DFT results

r2SCAN+rVV10 gives FrZnAmTe₃ (Cmcm, #63) a Fermi-level DOS projected onto Zn 3d orbitals (per eV per Zn atom) of 0.006, a Fermi-level DOS projected onto Am 6d orbitals (per eV per Am atom) of 0.070, a Fermi-level DOS projected onto Am 5f orbitals (per eV per Am atom) of 1.50, a Fermi-level DOS projected onto Te 5s orbitals (per eV per Te atom) of 0.003 and a Fermi-level DOS projected onto Te 5p orbitals (per eV per Te atom) of 0.27.
DFT (r2SCAN) gives Mg8NiGa2 (C2/m) a Fermi-level DOS projected onto Ni 3d orbitals (per eV per Ni atom) of 0.31, a Fermi-level DOS projected onto Ga 4s orbitals (per eV per Ga atom) of 0.045 and a Fermi-level DOS projected onto Ga 4p orbitals (per eV per Ga atom) of 0.60.
DFT (r2SCAN) gives BaLa3Al2 (Pmc21) a Fermi-level DOS projected onto Ba 5d orbitals (per eV per Ba atom) of 0.60, a Fermi-level DOS projected onto La 5d orbitals (per eV per La atom) of 1.07, a Fermi-level DOS projected onto La 4f orbitals (per eV per La atom) of 0.11 and a Fermi-level DOS projected onto Al 3p orbitals (per eV per Al atom) of 0.42.
DFT (r2SCAN) gives Ti4CuSi4 (C2/m) a Fermi-level DOS projected onto Ti 3d orbitals (per eV per Ti atom) of 0.83, a Fermi-level DOS projected onto Cu 3d orbitals (per eV per Cu atom) of 0.12 and a Fermi-level DOS projected onto Si 3p orbitals (per eV per Si atom) of 0.083.